Calculated properties

PBEsol on r2SCAN geometries run on Ta_Nb in a-Ni60Nb40, mean over sites (remark: the same calculation in r2SCAN missed its lab check; a learned potential made the glass; only 2 sites gave a value; sites were chosen for an easy hop of the host's atom) finished: vacancy-hop activation energy relative to Nb self-diffusion (migration barrier difference minus binding energy) = 0.10 eV
DFT-r2SCAN run on Ge_Nb in a-NbN, mean over sites (remark: not checked against measurements; a learned potential made the glass; some hops differ from the host atom's; other atoms move most in some hops; some hops don't start from their lowest state; sites were chosen for an easy hop of the host's atom) finished: vacancy-hop activation energy relative to Nb self-diffusion (migration barrier difference minus binding energy) = -0.47 eV